First-principles data

Calculations on SiHOH* → SiOH* + H* on Mo(110) with harmonic transition-state theory on r2SCAN+rVV10//rev-vdW-DF2 (remark: the same calculation in rev-vdW-DF2 missed its lab check on barriers) yield a log10 of the forward rate constant in s⁻¹ (200 °C) of 13.0, a log10 of the forward rate constant in s⁻¹ (300 °C) of 13.0, a log10 of the forward rate constant in s⁻¹ (400 °C) of 13.0 and a log10 of the backward rate constant in s⁻¹ (300 °C, per site at unit coverages) of 9.2.

Calculations on the MoSi2(10-11) surface reaction SiH2F* → SiH2* + F* (hexagonal crystal structure, Si-terminated slab) with harmonic transition-state theory on r2SCAN+rVV10//rev-vdW-DF2 (remark: the same calculation in rev-vdW-DF2 missed its lab check on barriers; the surface itself rearranges; a pose with a barely broken bond is lower; further bonds break past the saddle) yield a log10 of the forward rate constant in s⁻¹ (200 °C) of 12.0, a log10 of the forward rate constant in s⁻¹ (300 °C) of 12.0 and a log10 of the forward rate constant in s⁻¹ (400 °C) of 12.1.

Calculations on SiH2I2* → SiH2I* + I* on C49 TiSi2(021) (Si-terminated, a < c < b setting) with harmonic transition-state theory on rev-vdW-DF2 (remark: this method missed its lab check on barriers; it probably has a faster way to split; the saddle is mainly another motion than the bond's breaking; further bonds break past the saddle) yield a log10 of the forward rate constant in s⁻¹ (200 °C) of 12.1, a log10 of the forward rate constant in s⁻¹ (300 °C) of 12.1, a log10 of the forward rate constant in s⁻¹ (400 °C) of 12.1, a log10 of the backward rate constant in s⁻¹ (300 °C, per site at unit coverages) of -1.5 and a log10 of the reaction probability per collision from the gas (300 °C) of -0.8.

With harmonic transition-state theory on optB88-vdW//rev-vdW-DF2, we obtain for the Ru(C2H5)Cl3* + H* → RuCl3* + C2H6* step on the (0001) surface of Ru (remark: the same calculation in rev-vdW-DF2 missed its lab check on barriers; only an estimate, as no saddle converged; further bonds break past the saddle) a log10 of the forward rate constant in s⁻¹ (200 °C, per site at unit coverages) of 4.9, a log10 of the forward rate constant in s⁻¹ (300 °C, per site at unit coverages) of 6.6, a log10 of the forward rate constant in s⁻¹ (400 °C, per site at unit coverages) of 7.7 and a log10 of the backward rate constant in s⁻¹ (300 °C, per site at unit coverages) of 8.3.

Calculations on the reaction Ir(hfac)* → Ir(CF3C(O)CC(CF3)O)* + H* on Ir(111) (hfac: hexafluoroacetylacetonate) with harmonic transition-state theory on r2SCAN+rVV10//rev-vdW-DF2 (remark: the same calculation in rev-vdW-DF2 missed its lab check on barriers) yield a log10 of the forward rate constant in s⁻¹ (200 °C) of 3.4, a log10 of the forward rate constant in s⁻¹ (300 °C) of 5.0, a log10 of the forward rate constant in s⁻¹ (400 °C) of 6.1 and a log10 of the backward rate constant in s⁻¹ (300 °C, per site at unit coverages) of 1.2.

Calculations on SiHCl2* → SiHCl* + Cl* on Rh(211) with harmonic transition-state theory on r2SCAN+rVV10//rev-vdW-DF2 (remark: the same calculation in rev-vdW-DF2 missed its lab check on barriers; the slab's lower magnetic state isn't used) yield a log10 of the forward rate constant in s⁻¹ (200 °C) of 12.2, a log10 of the forward rate constant in s⁻¹ (300 °C) of 12.2, a log10 of the forward rate constant in s⁻¹ (400 °C) of 12.2 and a log10 of the backward rate constant in s⁻¹ (300 °C, per site at unit coverages) of 2.4.

Calculations on the reaction Al(iPr-amd)(C2H5)2* → Al(iPr-amd)(C2H5)* + C2H5* on Al-terminated θ-CuAl2(001) (iPr-amd: N,N'-diisopropylacetamidinate) with harmonic transition-state theory on r2SCAN+rVV10//rev-vdW-DF2 (remark: the same calculation in rev-vdW-DF2 missed its lab check on barriers) yield a log10 of the forward rate constant in s⁻¹ (200 °C) of 4.8, a log10 of the forward rate constant in s⁻¹ (300 °C) of 6.2, a log10 of the forward rate constant in s⁻¹ (400 °C) of 7.1, a log10 of the backward rate constant in s⁻¹ (300 °C, per site at unit coverages) of 1.6 and a log10 of the reaction probability per collision from the gas (300 °C) of -6.3.